DFT results

- amorphous SiO2 with 4.1 OH per nm², tetrakis(ethylmethylamido)hafnium adsorbed on a full inhibitor layer of butylphosphonic acid (bound by BuPO3H2 + OH* → PC4H10O3* + H2O; 3.4 per nm²), 1.45 nm² cell: transition-state theory on rev-vdW-DF2//r2SCAN+rVV10 (remark: not checked against measurements; one patch of a glass that a learned potential made; the slab has a lower form; with estimated vibrations) Arrhenius activation energy of molecular desorption (250 °C) 0.78 eV, log10 of the rate constant of molecular desorption in s⁻¹ (150 °C) 11.1, log10 of the rate constant of molecular desorption in s⁻¹ (250 °C) 12.9
- monoclinic HfO2 (P21/c), oxygen–hafnium divacancy (V_O–V_Hf), most favourable atomic arrangement for each defect charge: r²SCAN (remark: the supercell may bias an open shell's anisotropy; not checked against measurements) lowest principal value of the elastic dipole (positive if it expands the crystal) (charge -3, Fermi level at the valence band top) 1.7 eV, middle principal value of the elastic dipole (positive if it expands the crystal) (charge -3, Fermi level at the valence band top) 4.9 eV, highest principal value of the elastic dipole (positive if it expands the crystal) (charge -3, Fermi level at the valence band top) 16.6 eV
- amorphous InGaZnO4 with a low mass density of 5.24 g cm⁻³, O atom (bonded to 1 In, 1 Ga and 2 Zn at 1.90 to 2.15 Å), pristine structure from quench run 3: r2SCAN with semicore states (remark: such values missed their lab check; a learned potential made the glass) quadrupole coupling C_Q of ¹⁷O 1.54 MHz
- surface dissociation step AlHI2* + * → AlI2* + H* on Al/Ni-terminated NiAl(110): optB88-vdW//rev-vdW-DF2 (remark: the same calculation in rev-vdW-DF2 missed its lab check) activation barrier from the adsorbed reactant 0.09 eV, energy of the transition state relative to the gas-phase reactant -2.03 eV